Computed values

Formula & System & Theory & Remark & E(+3/+2) − EV(β-Ga2O3) [eV] & E(+2/0) − EV(β-Ga2O3) [eV] & E(0/-1) − EV(β-Ga2O3) [eV] \\
\hline
an O vacancy with added N near the interface of amorphous Al2O3 on β-Ga2O3(-201) & 1.1 Å into the amorphous Al2O3 from interface 1 & HISS & one site in one model; the same calculation in HSE06 missed its lab check & 1.12 & 2.65 & 3.84 \\